crystal	symmetry	system	method	remark	result
nickel disilicide	Fm3̄m, No. 225	Y diffusion by exchange with a vacancy, substituting for Ni, as a complex with a vacant Ni site	DFT-r2SCAN	in the lowest pair an atom of Si has filled the Ni vacancy and left its own site empty	Bader charge of Y (in the lowest state) 1.51 e; magnetic moment of Y (in the lowest state) 0 μB; relaxation volume (in the lowest state) 17.2 Å³; shortest Y-Si distance (in the lowest state) 2.63 Å; shortest Y-Ni distance (in the lowest state) 2.86 Å
osmium	P6₃/mmc, No. 194	Y diffusion by exchange with a vacancy, substituting for Os, as a complex with a vacant Os site	DFT-r2SCAN	-	Bader charge of Y (at the transition state) 1.53 e; magnetic moment of Y (at the transition state) 0 μB; relaxation volume (at the transition state) 7.8 Å³; shortest Y-Os distance (at the transition state) 2.70 Å
columbium carbide	Fm3̄m, No. 225	Y diffusion by exchange with a vacancy, substituting for Nb, as a complex with a vacant Nb site	DFT-r2SCAN	-	Bader charge of Y (at the transition state) 1.76 e; magnetic moment of Y (at the transition state) 0 μB; relaxation volume (at the transition state) 12.4 Å³; shortest Y-C distance (at the transition state) 2.31 Å
CaF2	Fm-3m	Na on Ca's site next to Y on Ca's site, charge 0, atom: Y with 8 F at 2.22 to 2.30 Å, part of the defect	DFT-r2SCAN	-	Bader charge of Y (ground state) 2.40 e